Simulation summary

cristobalite-type BPO₄ in I-4, #82 ((110) biaxial strain, ε = +0.5%) was studied in r²SCAN (remark: doubtful), where its shortest P–neighbor distance in the first coordination shell equals 1.528 Å and its distance from P to its farthest first-shell neighbor equals 1.528 Å.